{"compound": "Pd_4 adsorbed on F-covered α-cristobalite SiO2(101) (4.9 F/nm²)", "system": "lowest total energy among the structures sampled, no cluster-surface reaction", "method": "rev-vdW-DF2", "remark": "the same calculation in r2SCAN+rVV10 missed its lab check; an atom lies within the surface", "energy per atom to break the cluster up completely into isolated adatoms on the surface [eV]": 1.24, "energy to remove one atom from the cluster as an isolated adatom [eV]": 2.34}
{"compound": "magnesium cluster containing 4 atoms, supported on iridium(111)", "system": "lowest total energy among the structures sampled, no cluster-surface reaction", "method": "RPBE", "remark": "the same calculation in r2SCAN+rVV10 missed its lab check", "energy per atom to break the cluster up completely into isolated adatoms on the surface [eV]": -0.08, "energy to remove one atom from the cluster as an isolated adatom [eV]": -0.20, "energy per atom relative to the bulk metal [eV]": -0.77, "average binding energy per atom of the supported cluster, free-atom reference (positive = bound) [eV]": 2.11, "reaction energy for dissociation into adsorbed fragments of 2 and 2 atoms [eV]": -0.04}
{"compound": "RuO2(110)-supported Cu_3 cluster (bare support)", "system": "lowest total energy among the structures sampled, no cluster-surface reaction", "method": "r2SCAN+rVV10", "remark": "this method missed its lab check; the slab's magnetism may be an artefact", "energy per atom to break the cluster up completely into isolated adatoms on the surface [eV]": 0.61, "energy to remove one atom from the cluster as an isolated adatom [eV]": 0.66}
{"compound": "Ta_2 cluster on monolayer MoTe2", "system": "lowest total energy among the structures sampled, no cluster-surface reaction", "method": "rev-vdW-DF2", "remark": "the same calculation in r2SCAN+rVV10 missed its lab check; rests on an intact structure that is metastable against reacting with the surface; a cluster changed between flat and heaped in this method; the heaped form may be barely stable, or a saddle", "energy per atom to break the cluster up completely into isolated adatoms on the surface [eV]": 1.46, "energy to remove one atom from the cluster as an isolated adatom [eV]": 2.93}
{"compound": "2-atom Cu cluster on Cl-covered Si(100)-(2×1), each dimer atom bearing one Cl", "system": "lowest total energy among the structures sampled, no cluster-surface reaction", "method": "rev-vdW-DF2", "remark": "the same calculation in r2SCAN+rVV10 missed its lab check; an atom lies within the surface; includes the cost of raising sunken adatoms to the surface; rests on an intact structure that is metastable against reacting with the surface", "energy per atom to break the cluster up completely into isolated adatoms on the surface [eV]": 0.32, "energy to remove one atom from the cluster as an isolated adatom [eV]": 0.63}
{"compound": "niobium cluster containing 4 atoms, supported on aluminum(111)", "system": "lowest total energy among the structures sampled, no cluster-surface reaction", "method": "DFT (PBEsol)", "remark": "the same calculation in r2SCAN+rVV10 missed its lab check; rests on an intact structure that is metastable against reacting with the surface", "energy per atom to break the cluster up completely into isolated adatoms on the surface [eV]": 1.58, "energy to remove one atom from the cluster as an isolated adatom [eV]": 1.73, "energy per atom relative to the bulk metal [eV]": 1.60, "reaction energy for dissociation into adsorbed fragments of 2 and 2 atoms [eV]": 1.49}
{"compound": "Au_5 on a bare (110)-oriented rutile TiO2 substrate", "system": "lowest total energy among the structures sampled, no cluster-surface reaction", "method": "r2SCAN+rVV10", "remark": "this method missed its lab check; depends on the slab's thickness", "energy per atom to break the cluster up completely into isolated adatoms on the surface [eV]": 1.53, "energy to remove one atom from the cluster as an isolated adatom [eV]": 1.75, "energy per atom relative to the bulk metal [eV]": 1.25, "average binding energy per atom of the supported cluster, free-atom reference (positive = bound) [eV]": 2.57, "reaction energy for dissociation into adsorbed fragments of 3 and 2 atoms [eV]": 1.27}
{"compound": "Nb_3/ZnO(10-10) (wurtzite, bare surface)", "system": "lowest total energy among the structures sampled, no cluster-surface reaction", "method": "r2SCAN+rVV10", "remark": "this method missed its lab check; rests on an intact structure that is metastable against reacting with the surface; the flat form isn't level", "energy per atom to break the cluster up completely into isolated adatoms on the surface [eV]": 1.33, "energy to remove one atom from the cluster as an isolated adatom [eV]": 1.82, "energy per atom relative to the bulk metal [eV]": 2.01, "average binding energy per atom of the supported cluster, free-atom reference (positive = bound) [eV]": 4.75}
{"compound": "cluster of 2 Mo atoms on the clean β-Si3N4(0001) surface", "system": "lowest total energy among the structures sampled, no cluster-surface reaction", "method": "HSE06+D3(BJ)//r2SCAN+rVV10", "remark": "the same calculation in r2SCAN+rVV10 missed its lab check; an atom lies within the surface; the intact adatom is only metastable; the surface is metastable, as it has a lower form", "energy per atom to break the cluster up completely into isolated adatoms on the surface [eV]": -0.06, "energy to remove one atom from the cluster as an isolated adatom [eV]": -0.11}
{"compound": "cluster of 3 gold atoms on hydroxylated monoclinic HfO2(-111) with terminal and bridging OH densities of 2.3 and 2.3 per nm²", "system": "lowest total energy among the structures sampled, no cluster-surface reaction", "method": "DFT (PBEsol)", "remark": "the same calculation in r2SCAN+rVV10 missed its lab check", "energy per atom to break the cluster up completely into isolated adatoms on the surface [eV]": 1.17, "energy to remove one atom from the cluster as an isolated adatom [eV]": 0.79, "energy per atom relative to the bulk metal [eV]": 1.54, "average binding energy per atom of the supported cluster, free-atom reference (positive = bound) [eV]": 2.20}
{"compound": "a 4-atom Mg cluster on bare Ge(100), with buckled dimers (p(2×2))", "system": "lowest form found, unreacted with the surface", "method": "rev-vdW-DF2", "remark": "the same calculation in r2SCAN+rVV10 missed its lab check; an atom lies within the surface; the flat form isn't level", "energy per atom to break the cluster up completely into isolated adatoms on the surface [eV]": 0.06, "energy per atom relative to the bulk metal [eV]": -0.19, "average binding energy per atom of the supported cluster, free-atom reference (positive = bound) [eV]": 1.57, "reaction energy for dissociation into adsorbed fragments of 2 and 2 atoms [eV]": 0.07}
{"compound": "a 4-atom Fe cluster on bare GaAs(110)", "system": "lowest form found, unreacted with the surface", "method": "rev-vdW-DF2", "remark": "the same calculation in r2SCAN+rVV10 missed its lab check; an atom lies within the surface; rests on an intact structure that is metastable against reacting with the surface; a cluster reacted with the surface in this method; its magnetic state differs between methods; the flat form isn't level", "energy per atom to break the cluster up completely into isolated adatoms on the surface [eV]": 0.66, "energy to remove one atom from the cluster as an isolated adatom [eV]": 1.25, "energy per atom relative to the bulk metal [eV]": 1.47, "average binding energy per atom of the supported cluster, free-atom reference (positive = bound) [eV]": 3.56, "reaction energy for dissociation into adsorbed fragments of 2 and 2 atoms [eV]": 1.12}
{"compound": "a 5-atom Nb cluster on bare TiC(100)", "system": "lowest form found, unreacted with the surface", "method": "RPBE", "remark": "the same calculation in r2SCAN+rVV10 missed its lab check", "energy per atom to break the cluster up completely into isolated adatoms on the surface [eV]": 0.94, "energy to remove one atom from the cluster as an isolated adatom [eV]": 0.83, "energy per atom relative to the bulk metal [eV]": 1.18, "average binding energy per atom of the supported cluster, free-atom reference (positive = bound) [eV]": 5.21}
{"compound": "GaN(10-10)-supported W_6 cluster (bare support)", "system": "lowest total energy among the structures sampled, no cluster-surface reaction", "method": "DFT (PBEsol)", "remark": "the same calculation in r2SCAN+rVV10 missed its lab check; the intact adatom is only metastable; a larger cell may hold a lower, longer shape", "energy per atom to break the cluster up completely into isolated adatoms on the surface [eV]": 1.71}
{"compound": "a 4-atom Pd cluster on monolayer 1T-HfS2", "system": "lowest form found, unreacted with the surface", "method": "DFT (PBEsol)", "remark": "the same calculation in r2SCAN+rVV10 missed its lab check", "energy per atom to break the cluster up completely into isolated adatoms on the surface [eV]": -0.35, "energy to remove one atom from the cluster as an isolated adatom [eV]": -0.63, "energy per atom relative to the bulk metal [eV]": 0.76, "average binding energy per atom of the supported cluster, free-atom reference (positive = bound) [eV]": 3.69}
{"compound": "6-atom Pd cluster on TiN(111) terminated by a complete O layer at the positions of the next N layer", "system": "lowest total energy among the structures sampled, no cluster-surface reaction", "method": "r2SCAN+rVV10", "remark": "this method missed its lab check; an idealized termination", "energy per atom to break the cluster up completely into isolated adatoms on the surface [eV]": 0.88, "energy to remove one atom from the cluster as an isolated adatom [eV]": 1.29, "average binding energy per atom of the supported cluster, free-atom reference (positive = bound) [eV]": 2.70, "reaction energy for dissociation into adsorbed fragments of 4 and 2 atoms [eV]": 2.08, "reaction energy for dissociation into adsorbed fragments of 3 and 3 atoms [eV]": 3.22}
{"compound": "Rh_3 cluster on a 1T-PtSe2 monolayer", "system": "lowest total energy among the structures sampled, no cluster-surface reaction", "method": "DFT (PBEsol)", "remark": "the same calculation in r2SCAN+rVV10 missed its lab check; rests on an intact structure that is metastable against reacting with the surface; the flat form isn't level", "energy per atom to break the cluster up completely into isolated adatoms on the surface [eV]": 0.37}
{"compound": "Nb_4 cluster on monolayer WS2", "system": "lowest total energy among the structures sampled, no cluster-surface reaction", "method": "DFT (PBEsol)", "remark": "the same calculation in r2SCAN+rVV10 missed its lab check; the intact adatom is only metastable", "energy per atom to break the cluster up completely into isolated adatoms on the surface [eV]": 2.33, "energy to remove one atom from the cluster as an isolated adatom [eV]": 3.00}
{"compound": "Re_4 cluster on monolayer MoS2", "system": "lowest total energy among the structures sampled, no cluster-surface reaction", "method": "HSE06+D3(BJ)//r2SCAN+rVV10", "remark": "the same calculation in r2SCAN+rVV10 missed its lab check; the intact adatom is only metastable; rests on an intact structure that is metastable against reacting with the surface", "energy per atom to break the cluster up completely into isolated adatoms on the surface [eV]": 2.45}
{"compound": "a 6-atom Al cluster on bare InP(110)", "system": "lowest form found, unreacted with the surface", "method": "r2SCAN+rVV10", "remark": "this method missed its lab check; may include a change of the surface itself; the intact adatom is only metastable; rests on an intact structure that is metastable against reacting with the surface; the flat form isn't level", "energy per atom to break the cluster up completely into isolated adatoms on the surface [eV]": 0.56, "energy to remove one atom from the cluster as an isolated adatom [eV]": 0.79}
{"compound": "Mn_3 cluster on a 1T-SnS2 monolayer", "system": "lowest-energy structure found, surface reactions included", "method": "DFT (PBEsol)", "remark": "the same calculation in r2SCAN+rVV10 missed its lab check; it reacts with the surface, and a lower structure may well be missing", "energy per atom to break the cluster up completely into isolated adatoms on the surface [eV]": 0.39, "average binding energy per atom of the supported cluster, free-atom reference (positive = bound) [eV]": 4.31}
{"compound": "Re_2/WC(0001)-W (clean surface, W-terminated)", "system": "lowest total energy among the structures sampled, no cluster-surface reaction", "method": "r2SCAN+rVV10", "remark": "this method missed its lab check", "energy per atom to break the cluster up completely into isolated adatoms on the surface [eV]": -0.03, "energy to remove one atom from the cluster as an isolated adatom [eV]": -0.06, "energy per atom relative to the bulk metal [eV]": 1.72, "average binding energy per atom of the supported cluster, free-atom reference (positive = bound) [eV]": 6.24}